Computed values

[r2SCAN meta-GGA] La2Pt3AgSi4 in P-4m2, no. 115: formation energy per atom = -1.0 eV per atom
[r2SCAN+U] AgMnO3 in Cmmm, no. 65: worst-axis ρ_0λ = 62.1 ×10⁻¹⁶ Ω m², degree of transport spin polarisation = -6 %
[r2SCAN+U+rVV10] NiSeO2 in C2, no. 5: mean Ni Bader volume = 13.1 Å^3, mean Se Bader volume = 18.3 Å^3, mean O Bader volume = 13.6 Å^3
[r2SCAN meta-GGA] Zr5Rh in C2/m, no. 12: formation energy per atom = -0.3 eV per atom
[r2SCAN+U] CrP3O9 in P21/c, no. 14: CBM effective mass = 4.20 m₀
[r2SCAN+rVV10 shifted to the HSE06 gap] SrMgAsBr in R-3m, no. 166: n(E ⊥ c) at 589 nm = 2.51, refractive index at 589 nm for light polarized along c = 2.43
[r2SCAN+rVV10] C24H32N10NiO10 in P-1, no. 2: ΔE_hull = 153 meV per atom, cohesion energy = 4.81 eV per atom, density ρ = 1.65 g/cm^3
[r2SCAN meta-GGA] Ir3PtGa4 in P4/mmm, no. 123: free-carrier plasma energy without interband screening = 6.06 eV, lowest bare plasma energy over all polarisations = 5.73 eV, energy of the lowest plasmon mode = 20.48 eV, localised surface plasmon Q factor (−ε_1/ε_2) for 633 nm light = 0.20, opaque-surface solar absorptance α_sol = 40 %, visible light transmittance of a 10 nm film = 35 %
[HSE06 hybrid DFT] C19H14F3N3 in P-1, no. 2: theoretical bandgap = 2.8 eV
[r2SCAN meta-GGA] SrCuScSeS2 in Cmcm: theoretical E_g^dir = 1.17 eV
[r2SCAN+rVV10] K2Cu2Cl7 in P-1: electron mass 24° off the [111] direction = 1.5 m₀, electron mass 7° off the [1−11] direction = 4.2 m₀, electron mass 23° off the [1−1−1] direction = 44 m₀
[r2SCAN meta-GGA] Sc8GeAs3Se4 in R-3m, no. 166: Sc-3d N(E_F) per eV per Sc atom = 0.63, Ge-4s N(E_F) per eV per Ge atom = 0.002, Ge-4p N(E_F) per eV per Ge atom = 0.085, As-4s N(E_F) per eV per As atom = 0.003, As-4p N(E_F) per eV per As atom = 0.063, Se-4p N(E_F) per eV per Se atom = 0.065
[r2SCAN+rVV10] GeTeBr in C2/m, no. 12: CBM effective mass = 0.44 m₀
[r2SCAN+rVV10] TlSrSbI6 in P312: V_zz(Sb) = -0.016 ×10²¹ V/m², EFG asymmetry (Sb) = 0.00, Sb quadrupolar coupling magnitude = 0.213 MHz, highest NQR transition frequency for Sb = 0.064 MHz, V_zz(I) = 39.0 ×10²¹ V/m², EFG asymmetry (I) = 0.46
[r2SCAN meta-GGA] Er2O2S in P-3m1, no. 164: C11 = 232 GPa, C12 = 100 GPa, C13 = 84.4 GPa, C33 = 228 GPa, C44 = 89.0 GPa, C14 = 6.4 GPa
[r2SCAN meta-GGA] La3Y2In in P-1, no. 2 (remark: metallic, and in good metals electrons carry most of the heat): ratio of bulk modulus to shear modulus = 2.02, speed of sound (longitudinal) = 3.16 km/s, transverse wave speed c_T = 1.73 km/s, average sound speed v_avg = 1.93 km/s, θ_D = 179 K, minimum phonon thermal conductivity = 0.36 W m⁻¹ K⁻¹
[r2SCAN meta-GGA] AcMgIO6 in P312, no. 149: theoretical SOC-corrected minimum direct gap = 3.47 eV
[r2SCAN meta-GGA] NiPd3Pt4 in C2/m, no. 12: formation energy per atom = -0.1 eV per atom
[r2SCAN+rVV10] defect chalcopyrite MgGa2Se4: dE_g/dP = 75.2 meV/GPa, theoretical derivative of the band gap with respect to ln V = -3.03 eV, theoretical direct-gap volume deformation potential a_V = -3.28 eV, K = 40.3 GPa
[r2SCAN meta-GGA] Ba3Pt4Al4 in Cmcm, no. 63: V/N = 24 A^3/atom
[r2SCAN meta-GGA] NbAgZn2 in P4/mmm, no. 123: formation energy per atom = -0.1 eV per atom
[r2SCAN+rVV10] C9H12CuN4O4 in P-1, no. 2: V_zz(Cu) = -10.9 ×10²¹ V/m², EFG asymmetry (Cu) = 0.08, Cu quadrupolar coupling magnitude = 57.8 MHz, highest NQR transition frequency for Cu = 28.9 MHz
[r2SCAN meta-GGA] Ba2OF2 in P42/mcm: G = 12.7 GPa, elastic modulus = 33.7 GPa, negative ratio of transverse to axial strain = 0.33, density ρ = 4.38 g/cm^3, K = 32.1 GPa, universal anisotropy index A^U = 1.4
[r2SCAN+rVV10] Na2LiAsSe4 in I-4, no. 82: ΔE_hull = 27 meV per atom, cohesion energy = 3.04 eV per atom, density ρ = 3.67 g/cm^3
[r2SCAN+rVV10] Sr2CaBi2 in Ibam, no. 72: V/N = 39 A^3/atom
[r2SCAN meta-GGA] CrFeB3 in Cmcm: Cr-3d N(E_F) per eV per Cr atom = 0.76, Fe-3d N(E_F) per eV per Fe atom = 0.53, B-2p N(E_F) per eV per B atom = 0.055
[r2SCAN meta-GGA] ErNiC2 in Amm2, no. 38: mean Er Bader volume = 13.7 Å^3, mean Ni Bader volume = 12.1 Å^3, mean C Bader volume = 10.6 Å^3
[r2SCAN meta-GGA] NaAcCd2O4 in I4/mmm: CBM effective mass = 0.19 m₀
[r2SCAN meta-GGA] DyAgPb in P63mc, no. 186: 6p-projected electron count per Pb site in the occupied bands = 3.3, barycentre of the filled part of the Pb 6p band referenced to the Fermi energy = -2.61 eV
[r2SCAN+rVV10] ordered Rb0.5Li1.5NpS3 in C2/m, no. 12: total magnetic moment per atom = 0.0 Bohr magnetons per atom
[HSE06 hybrid DFT] CsIrO4 in C2/c: theoretical bandgap = 1.9 eV
[HSE06 hybrid DFT] Ba5ZnI4 in I4/m, no. 87: theoretical bandgap = 0.0 eV